First-principles data

DFT-r2SCAN predicts that the ScMgCo4 (100) surface [F-43m] (top layer half a plane of Mg, then 2 Co) has a surface energy per unit area of 2.09 J/m2.
DFT-r2SCAN predicts that the Ag2PdO2 (011) surface [Immm] (top layer Ag, then O) has a surface energy per unit area of 0.60 J/m2.
r2SCAN+U predicts that the double perovskite Sr2NiUO6 (10-1) surface (top layer half a plane of O, then half a plane of O and O) has a surface energy per unit area of 1.06 J/m2.
DFT-r2SCAN gives the (01-12) surface of MgHfO3 [R-3] (ending in 2 O over MgHf) a surface energy per unit area of 1.50 J/m2.
DFT-r2SCAN gives the bismuth tungstate (100) surface [Aea2] (top layer half a plane of O, then O, Bi, W, Bi, O and 4 O) a surface energy per unit area of 0.79 J/m2.
r2SCAN+U gives the (010) surface of α-MnMoO4-type CrVO4 [C2/m] (ending in 2 O (out of 6 O) over Cr, half a plane of V, 4 O (out of 6 O) and Cr2V2O4) a surface energy per unit area of 0.93 J/m2.
DFT-r2SCAN predicts that the HgBeSe2 (102) surface [I-42d] (top layer Se, then Hg2Be2Se2) has a surface energy per unit area of 0.32 J/m2.
r2SCAN+rVV10 gives the bismuth disulfide (100) surface [P21] (top layer S, then S and BiS) a surface energy per unit area of 0.56 J/m2.
DFT-r2SCAN predicts that the Sc6Mg3O (10-11) surface [R-3m] (top layer half a plane of O, then ScMg2) has a surface energy per unit area of 0.97 J/m2.
r2SCAN+rVV10 predicts that the silicon ditelluride (010) surface [Ibam] (top layer Te, then Si) has a surface energy per unit area of 0.16 J/m2.
r2SCAN+rVV10 gives the (10-11) surface of Sn4As3 [R-3m] (ending in As over Sn, Sn, As and Sn) a surface energy per unit area of 0.64 J/m2.
r2SCAN+rVV10 predicts that the (201) surface of In2GeSe4 [C2/m] (ending in Se over Se and In) has a surface energy per unit area of 0.28 J/m2.
DFT-r2SCAN predicts that the NiPd5 (100) surface [P4/mmm] (top layer half a plane of NiPd2, then 3 Pd) has a surface energy per unit area of 1.82 J/m2.
r2SCAN+rVV10 gives the (100) surface of C14H20CuN4O12Zn [P-1] (ending in O over H and HO) a surface energy per unit area of 0.28 J/m2.
DFT-r2SCAN predicts that the fergusonite neodymium niobate (010) surface (top layer 2 O, then Nd) has a surface energy per unit area of 0.81 J/m2.
r2SCAN+U gives the molybdenum trifluoride (0001) surface [R-3c] (top layer half a plane of F, then Mo) a surface energy per unit area of 1.21 J/m2.
DFT-r2SCAN predicts that the ZnPdF6 (01-12) surface [R-3] (top layer F, then 2 F) has a surface energy per unit area of 0.41 J/m2.
DFT-r2SCAN predicts that the (11-2) surface of Ba2Ca(BO3)2 [C2/m] (ending in O over O and Ba) has a surface energy per unit area of 0.58 J/m2.
DFT-r2SCAN gives the NiAs-type RhBi (0001) surface [P63/mmc] (top layer half a plane of Rh, then Bi) a surface energy per unit area of 1.33 J/m2.
DFT-r2SCAN gives the Ba2BiScO6 (311) surface [Fm-3m] (top layer half a plane of Bi, then BaO3) a surface energy per unit area of 1.07 J/m2.
DFT-r2SCAN gives the tetragonal molybdenum monoboride (103) surface (top layer Mo, then Mo and B) a surface energy per unit area of 3.41 J/m2.
DFT-r2SCAN predicts that the La2Ru2Ga3 (001) surface [P-1] (top layer Ga, then La) has a surface energy per unit area of 1.16 J/m2.
DFT-r2SCAN gives the YAg2Si2 (001) surface [I4/mmm] (top layer half a plane of Ag, then Si) a surface energy per unit area of 1.26 J/m2.
DFT-r2SCAN gives the Sc3Zr2Co2 (20-1) surface [C2/m] (top layer Zr, then Sc) a surface energy per unit area of 1.59 J/m2.
DFT-r2SCAN gives the PbBiVO5 (110) surface [C2/m] (top layer Bi, then O) a surface energy per unit area of 0.32 J/m2.
DFT-r2SCAN predicts that the (100) surface of La3Rh4Ga2Si2 [Immm] (ending in La3Rh4Ga2Si2 over La3Rh4Ga2Si2) has a surface energy per unit area of 1.38 J/m2.
r2SCAN+U gives the BaSrMnWO6 (110) surface [F-43m] (top layer 2 O, then BaSrMnWO2) a surface energy per unit area of 0.96 J/m2.
DFT-r2SCAN predicts that the iridium diphosphide (100) surface [P21/c] (top layer P, then Ir) has a surface energy per unit area of 1.39 J/m2.
DFT-r2SCAN gives the Ca3Zn (010) surface [Cmcm] (top layer Ca, then 2 Ca) a surface energy per unit area of 0.44 J/m2.
DFT-r2SCAN gives the Y3Co2 (110) surface [Pnnm] (top layer Y, then Y) a surface energy per unit area of 0.88 J/m2.
DFT-r2SCAN gives the CoPd5 (131) surface [Cmmm] (top layer CoPd5, then CoPd5) a surface energy per unit area of 1.55 J/m2.
DFT-r2SCAN predicts that the Eu2PdH4 (001) surface [Pnma] (top layer Eu, then 2 H) has a surface energy per unit area of 0.71 J/m2.